Within ωB97M-V//ωB97X-D3(BJ), the gas-phase silylation TaBr5 + Si2H6 → Ta(SiH3)Br4 + SiH3Br (remark: not checked against measurements) is found to have a ΔrH(298 K) of 19.3 kJ mol⁻¹, a Gibbs free energy of reaction at 100 °C and 1 bar of 15.1 kJ mol⁻¹, a Gibbs free energy of reaction at 200 °C and 1 bar of 14.4 kJ mol⁻¹, a Gibbs free energy of reaction at 300 °C and 1 bar of 13.7 kJ mol⁻¹ and a Gibbs free energy of reaction at 400 °C and 1 bar of 13.1 kJ mol⁻¹.
Within PBE0-D3(BJ)/SMD//B3LYP-D4, the aqueous cleavage of the Ga-As bond of Ga(OH)2(H2O)-AsH2 (a cluster model of GaAs) by HF (3 further explicit waters, etchant at 1 mol/L, a path on which the metal first binds the new group) (remark: this method missed its lab check; includes the metal's uptake of water; the metal may hold too few waters) is found to have a Gibbs free energy change from the separated reactants to the product complex at 25 °C of -9.6 kJ mol⁻¹.
an anatase TiO₂ supercell of 8 formula units with 1 Ti replaced by Zn and 2 H added interstitially (lowest arrangement found, stress-free, space group P1, the ideal anatase cell's axes a ≤ b, single domain at 0 K and fixed strain) was studied in PBEsol (remark: the same calculation in r2SCAN+rVV10 missed its lab check), where its dielectric constant along a between fields of ±1 MV/cm equals 64.4, its change in a-axis polarization from 0 to 1 MV/cm for the field polarity with the smaller response equals 5.55 μC/cm², its Wst (1 MV/cm, E ∥ a, stiffer sense) equals 2.62 J/cm³, its electric-field-induced polarisation at 1 MV/cm along the softer of the ±a directions equals 5.67 μC/cm² and its stored energy density at 1 MV/cm along a (softer field polarity) equals 2.68 J/cm³.
Within r2SCAN+rVV10, a (100) slab in vacuum with 6 cation layers cleaved from bulk α-PbO₂-type SnO₂ (space group Pbcn) (indexed on a 4.7 × 5.7 × 5.2 Å cell, with 2 HF taken up on each face per 30 Å² cell) (remark: not checked against measurements) is found to have an effective coordination number (ECoN) of cation layer 1, counted from the surface (average of the two surfaces) of 5.8, an effective coordination number (ECoN) of cation layer 2, counted from the surface (average of the two surfaces) of 6.0 and an effective coordination number (ECoN) of cation layer 3, counted from the surface (average of the two surfaces) of 6.0.
Within r2SCAN, a Ga atom (bonded to 4 O at 1.80 to 1.94 Å) in amorphous indium gallium zinc oxide with an atomic ratio of In:Ga:Zn = 3:1:1 (defect-free, quenched sample 2) (remark: such values missed their lab check; a learned potential made the glass) is found to have a ⁷¹Ga NMR quadrupolar coupling parameter C_Q of 24.6 MHz and an EFG tensor asymmetry of 0.30.
HF + Si(OH)₂(NH₂)(OSiH₃) → SiF(OH)₂(NH₂) + SiH₃(OH) (in water) (undissociated molecules at 1 mol/L in pure water, no explicit solvent) was studied in PBE0-D3(BJ)/SMD//B3LYP-D4 (remark: checked against only a few measurements; the continuum hydrates HF too weakly), where its Gibbs free energy of reaction at 25 °C equals -31.2 kJ mol⁻¹.
Within PBEsol on r2SCAN geometries, the γ-line for a rigid shift of 1/2[11̄1] on the (110) plane of nickel monoaluminide [Pm3̄m, cubic] (under 2% compressive biaxial strain in the plane) (remark: not checked against measurements) is found to have an unstable stacking fault energy γ_usf with relaxation only normal to the slip plane of 887 mJ/m² and a generalized stacking fault energy (GSFE) at the end of the slip path, relaxed only normal to the fault plane of 744 mJ/m².
The reaction O-H* + O-Zr(NMe2)3* → (O)2Zr(NMe2)2* + HNMe2 (later ligand exchange; following O-H* + Zr(NMe2)4 → O-Zr(NMe2)3* + HNMe2; the grafted Zr is bonded to one O of the surface) on amorphous SiO₂ with a surface OH concentration of 4.1 per nm² (1.45 nm² cell) was studied in RPBE//r2SCAN+rVV10 (remark: r2SCAN+rVV10 missed its lab check on barriers; may be largely strain; one patch of a glass that a learned potential made), where its ΔE‡ equals 0.31 eV.